According to r2SCAN meta-GGA, trigonal Al2V4CN [P-3m1] has an electrons per atom (filled shells, V 3d) of 3.8, a band centre from the Fermi level (filled shells, V 3d) of -2.61 eV, an electrons per atom (filled shells, Al 3p) of 2.3, a band centre from the Fermi level (filled shells, Al 3p) of -3.62 eV, an electrons per atom (filled shells, C 2p) of 3.2 and a band centre from the Fermi level (filled shells, C 2p) of -4.66 eV. According to r2SCAN+rVV10, orthorhombic YLa3Sb4 [Cmmm] has an elastic constant (C11) of 102 GPa, an elastic constant (C12) of 16.6 GPa, an elastic constant (C13) of 57.3 GPa, an elastic constant (C22) of 144 GPa, an elastic constant (C23) of 16.5 GPa and an elastic constant (C33) of 103 GPa. At the r2SCAN+U level, monoclinic NpSr2KBr8 [P2/m] shows a nearest neighbours (Np–Br) of 2.89 Å, a nearest neighbours (Sr–Br) of 3.00 Å and a nearest neighbours (K–Br) of 3.16 Å. At the r2SCAN+rVV10 shifted to the HSE06 gap level, UIBr2 [Cmcm] shows a refractive index at long wavelengths of 2.23, an electronic permittivity of 4.99, a refractive index at 589 nm of 2.44, a birefringence at long wavelengths of 0.258, a birefringence at 589 nm of 0.581 and an onset of direct absorption at 1 per μm of 1.71 eV. At the r2SCAN+rVV10 level, C18H16N2S3 [C2/c] shows an energy above hull of 165 meV/atom, a cohesive energy of 5.01 eV/atom and a density of 1.51 g/cm³. According to r2SCAN meta-GGA, monoclinic Al5ZnAg6 [C2/m] has a states at the Fermi level of 0.23 per eV per atom. According to r2SCAN meta-GGA, Ba5Sr4Ca3 [P-1] has an elastic constant (C11) of 19.3 GPa, an elastic constant (C12) of 5.3 GPa, an elastic constant (C13) of 7.6 GPa, an elastic constant (C22) of 24.6 GPa, an elastic constant (C23) of 2.7 GPa and an elastic constant (C33) of 24.9 GPa. At the r2SCAN meta-GGA level, orthorhombic Co3YP2 [Pmmn] shows an elastic constant (C44) of 101 GPa, an elastic constant (C55) of 115 GPa and an elastic constant (C66) of 128 GPa.